an isolated Ir adatom on Au(111) under 1.5% biaxial tensile strain was studied in RPBE (remark: not checked against measurements; functionals disagree on its spin), where its lowest hopping diffusion barrier equals 0.130 eV and its E_exch, barrier for swapping with a top-layer atom equals 0.387 eV.
Within r²SCAN+rVV10, Al_1 on clean TaC(100) (remark: this method missed its lab check on barriers) is found to have a lowest hopping diffusion barrier of 0.448 eV.
Within RPBE, one adsorbed Ni atom on an Cu(110) substrate (remark: the same calculation in r2SCAN+rVV10 missed its lab check on barriers) is found to have a lowest hopping diffusion barrier of 0.315 eV, a hopping diffusion barrier E_hop along the next-easiest direction after the easiest of 1.440 eV and an E_exch, barrier for swapping with a top-layer atom of 0.293 eV.
Within r²SCAN+rVV10, a single indium adatom on the germanium (100)-(2×1) surface with one hydrogen atom bonded to every dimer atom (remark: this method missed its lab check on barriers; may depend on the cell and k-mesh) is found to have a lowest hopping diffusion barrier of 0.194 eV and a hopping diffusion barrier E_hop along the next-easiest direction after the easiest of 0.333 eV.
Within DFT (PBEsol), a single In_ad on Si(111) with all top-layer Si atoms singly Cl-terminated (remark: the same calculation in r2SCAN+rVV10 missed its lab check on barriers) is found to have a lowest hopping diffusion barrier of 0.134 eV.
Within RPBE, a single Cu adatom on Nb(100) (remark: the same calculation in r2SCAN+rVV10 missed its lab check on barriers) is found to have a lowest hopping diffusion barrier of 0.541 eV and an E_exch, barrier for swapping with a top-layer atom of 1.038 eV.
Within RPBE, one adsorbed Au atom on an Zr(0001) substrate (remark: the same calculation in r2SCAN+rVV10 missed its lab check on barriers; the program warned about an electronic state; the slab's magnetism may be an artefact) is found to have a lowest hopping diffusion barrier of 0.139 eV.
a single Co adatom on one pseudomorphic layer of Cu grown on Rh(111) was studied in r²SCAN+rVV10 (remark: not checked against measurements; the slab's magnetism may be an artefact; the added element's arrangement is assumed), where its lowest hopping diffusion barrier equals 0.053 eV and its E_exch, barrier for swapping with a top-layer atom equals 0.515 eV.
Within rev-vdW-DF2, a single Nb adatom on bare CoSi2(111), ending in a Si-Co-Si trilayer (remark: the same calculation in r2SCAN+rVV10 missed its lab check on barriers) is found to have a lowest hopping diffusion barrier of 2.104 eV.
one adsorbed Y atom on an Co(0001) substrate was studied in RPBE (remark: the same calculation in r2SCAN+rVV10 missed its lab check on barriers), where its lowest hopping diffusion barrier equals 0.074 eV.
an isolated Ta adatom on Al(111) under 3% biaxial tensile strain was studied in DFT (PBEsol) (remark: not checked against measurements), where its lowest hopping diffusion barrier equals 0.460 eV and its E_exch, barrier for swapping with a top-layer atom equals 0.126 eV.
a single Sb adatom on monolayer 1T-PtS2 was studied in r²SCAN+rVV10 (remark: this method missed its lab check on barriers; a lower route may have been missed; assumes that the spin changes freely along the path; functionals disagree on its spin), where its lowest hopping diffusion barrier equals 0.131 eV.
Within r²SCAN+rVV10, one adsorbed Na atom on an Fe(100) substrate (remark: this method missed its lab check on barriers) is found to have a lowest hopping diffusion barrier of 0.071 eV.
a single N adatom on bare NiAl(110) was studied in rev-vdW-DF2 (remark: the same calculation in r2SCAN+rVV10 missed its lab check on barriers), where its lowest hopping diffusion barrier equals 1.354 eV.
Within RPBE, one adsorbed Cu atom on an Ag(110) substrate (remark: the same calculation in r2SCAN+rVV10 missed its lab check on barriers) is found to have a lowest hopping diffusion barrier of 0.230 eV, a hopping diffusion barrier E_hop along the next-easiest direction after the easiest of 0.923 eV and an E_exch, barrier for swapping with a top-layer atom of 0.233 eV.
a single Ta adatom on Ti(0001) under 3% of biaxial tension was studied in r²SCAN+rVV10 (remark: not checked against measurements; functionals disagree on its spin), where its lowest hopping diffusion barrier equals 0.043 eV.
Within RPBE, a single Zn adatom on W(100) (remark: the same calculation in r2SCAN+rVV10 missed its lab check on barriers) is found to have a lowest hopping diffusion barrier of 0.576 eV and a hopping diffusion barrier E_hop along the next-easiest direction after the easiest of 0.612 eV.
Within r²SCAN+rVV10, a single Hf atom adsorbed on clean WC(0001) with W as the outermost layer (remark: this method missed its lab check on barriers) is found to have a lowest hopping diffusion barrier of 0.262 eV.
Within HSE06//r²SCAN+rVV10, a single Rh adatom on bare monoclinic HfO2(-111) (remark: the same calculation in r2SCAN+rVV10 missed its lab check on barriers; the adatom is metastable, as it's lower once it enters or rearranges the surface; it may sink or react before it hops) is found to have a lowest hopping diffusion barrier of 0.560 eV and a hopping diffusion barrier E_hop along the next-easiest direction after the easiest of 0.827 eV.
Within r²SCAN+rVV10, a single In adatom on Ir(111) (remark: this method missed its lab check on barriers) is found to have a lowest hopping diffusion barrier of 0.064 eV.
Within RPBE, one adsorbed Co atom on an Mo(211) substrate (remark: the same calculation in r2SCAN+rVV10 missed its lab check on barriers; functionals disagree on its spin) is found to have a lowest hopping diffusion barrier of 0.463 eV, a hopping diffusion barrier E_hop along the next-easiest direction after the easiest of 1.317 eV and an E_exch, barrier for swapping with a top-layer atom of 1.344 eV.
Within rev-vdW-DF2, a single Ta adatom on monolayer MoSe2 (remark: the same calculation in r2SCAN+rVV10 missed its lab check on barriers; a closer site of lower spin may have been missed; the adatom is metastable, as it's lower once it enters or rearranges the surface; it may sink or react before it hops) is found to have a lowest hopping diffusion barrier of 0.719 eV.
Within r²SCAN+rVV10, an individual zinc atom adsorbed on TiN(111) with a full oxygen adlayer continuing the nitrogen sublattice (remark: this method missed its lab check on barriers; an idealized termination) is found to have a lowest hopping diffusion barrier of 0.001 eV.
isolated Ir adatom on an h-BN monolayer was studied in HSE06//r²SCAN+rVV10 (remark: the same calculation in r2SCAN+rVV10 missed its lab check on barriers; functionals disagree on its spin), where its lowest hopping diffusion barrier equals 0.083 eV.